Mn2SiTe4 (Pccm, no. 49) was studied in r2SCANh, where its net magnetic moment μ equals 0.0 μ_B/atom.